Simulation summary

[r2SCAN molecular dynamics] Si(111) with singly terminated top-layer atoms (5.2 per nm² carrying Br instead of H, any others keeping H), recoil ejection of Br from the surface, PKA: outermost Br with 1 Br–Si bond to the surface, E_PKA = 4.904 eV, direction: outward normal, cell: 1.15 nm², temperature: 0 K, one trajectory: peak retarding force on the recoiling bromine atom = 2.38 eV/Å, vertical rise Δz of Br at maximum force = 0.60 Å, off-normal flight angle at the point of Br escape = 2 °, in-plane Ek of the Br recoil as it escapes the surface = 0.00 eV, kinetic energy Ek of the slab as the bromine atom comes free of the surface = 0.35 eV, maximum atomic displacement in the slab as the Br atom clears the surface = 0.57 Å